Formula & Symmetry & Case & Method & Remark & Surface energy γ [J m⁻²] & measured \\
\hline
orthorhombic CoNiB$_{2}$ & Amm2 & (110) face, 5.2 Å slab & DFT (PBE) & doubtful: it includes the strain energy of another functional's geometry & 1.8 & - \\
trigonal MnNbP$_{2}$ & P-3m1 & (10-10) face, 5.7 Å slab & MACE-MPA-0 (machine-learned potential) & - & 1.4 & - \\
sylvite (muriate of potash) & - & (110) face, 8.8 Å slab & DFT (r2SCAN) & - & 0.3 & KCl (Fm-3m): surface energy = 0.11 J/m² (298 K) \\
orthorhombic zirconium orthogermanate & Cmmm & (010) face, 6.8 Å slab & DFT (r2SCAN) & - & 1.0 & - \\
cubic elemental tin & Fm-3m & (110) face, 8.5 Å slab & DFT-LDA & - & 0.5 & Sn (I41/amd): mean surface energy = 0.68 J/m² (solid at melting point) \\
rhombohedral magnesium metasilicate & R3c & (11-20) face, 7.3 Å slab & DFT (PBEsol) & doubtful: it includes the strain energy of another functional's geometry & 1.4 & - \\
Cu3Au-type La$_{3}$In & - & (111) face, 14.7 Å slab & PET-OMat-S (machine-learned potential) & - & 0.6 & - \\
high-temperature lanthanum orthoborate & - & (010) face, 7.7 Å slab & DFT (PBE) & - & 1.0 & - \\
hexagonal BaSn$_{3}$ & P6$_{3}$/mmc & (0001) face, 8.1 Å slab & DFT (PBEsol) & - & 0.6 & - \\
monoclinic AlBNP & Cm & (010) face, 4.6 Å slab & PBE+D3(BJ) & doubtful: it includes the strain energy of another functional's geometry & 1.3 & - \\
Nb2HfO6 & P42/mnm & (001) surface, 13.4 Å film & DFT (PBEsol) & - & 1.1 & - \\
B2 MgAg & Pm-3m & (110) face, 13.9 Å slab & DFT (r2SCAN) & doubtful: it includes the strain energy of another functional's geometry & 1.0 & - \\
orthorhombic WPSb & Cmc2$_{1}$ & (010) face, 18.1 Å slab & PET-OMat-S (machine-learned potential) & - & 0.9 & - \\
trigonal Ge$_{2}$SbAuTe$_{5}$ & P3m1 & (11-20) face, 8.6 Å slab & DFT (PBEsol) & doubtful: it includes the strain energy of another functional's geometry & 0.5 & - \\
hexagonal TaWN$_{2}$ & P-6m2 & (11-20) face, 5.8 Å slab & PET-OMat-S (machine-learned potential) & - & 2.0 & - \\
orthorhombic MgCu$_{2}$O$_{3}$ & Pmmn & (100) face, 4.1 Å slab & MACE-MPA-0 (machine-learned potential) & - & 0.8 & - \\
tetragonal strontium iron arsenide & I4/mmm & (101) face, 11.3 Å slab & MACE-MPA-0 (machine-learned potential) & - & 1.0 & - \\
orthorhombic Li$_{2}$BaSi & Pmmn & (100) face, 7.0 Å slab & MACE-MPA-0 (machine-learned potential) & - & 0.6 & - \\
tetragonal ScMo$_{2}$Ga$_{4}$ & I4/mmm & (101) face, 12.3 Å slab & DFT (PBEsol) & - & 1.6 & - \\
heazlewoodite (nickel subsulphide) & - & (10-11) face, 12.2 Å slab & DFT (PBE) & - & 0.7 & - \\
monoclinic palladium diantimonide & C2/c & (001) face, 15.0 Å slab & DFT (PBE) & doubtful: it includes the strain energy of another functional's geometry & 0.7 & - \\
cubic neodymium hexaboride & Pm-3m & (110) face, 8.7 Å slab & SevenNet-l3i5 (machine-learned potential) & - & 2.2 & - \\
orthorhombic VMo$_{3}$ & Cmmm & (010) face, 6.6 Å slab & DFT (PBE) & doubtful: it includes the strain energy of another functional's geometry & 2.9 & - \\
rhombohedral ordered In$_{0.6}$Al$_{0.4}$P & R3m & (11-20) face, 4.1 Å slab & PET-OMAD-S (machine-learned potential) & - & 0.7 & - \\
tetragonal GaAl$_{2}$As$_{3}$ & I-4m2 & (100) face, 4.0 Å slab & DFT (PBEsol) & - & 0.6 & - \\
monoclinic ordered ZnS$_{0.6}$Te$_{0.4}$ & C2 & (100) face, 13.4 Å slab & DFT (PBEsol) & - & 0.7 & - \\
L12 PdNi$_{3}$ & - & (111) face, 6.3 Å slab & MEAM (force field) & - & 1.5 & - \\
rhombohedral HfSn & R-3m & (11-20) face, 8.0 Å slab & DFT (PBEsol) & - & 1.2 & - \\
WRuO4 & Cmmm & (010) surface, 6.8 Å film & DFT (PBE) & doubtful: it includes the strain energy of another functional's geometry & 1.0 & - \\
L11 PtPd & - & (11-20) face, 6.9 Å slab & DFT (PBEsol) & - & 2.2 & - \\
orthorhombic InS & Pnnm & (010) surface, 5.3 Å film & DFT (PBE) & doubtful: it includes the strain energy of another functional's geometry & 0.4 & - \\
orthorhombic ordered RuP$_{0.5}$As$_{0.5}$ & Pmc2$_{1}$ & (010) face, 19.4 Å slab & SevenNet-l3i5 (machine-learned potential) & - & 1.6 & - \\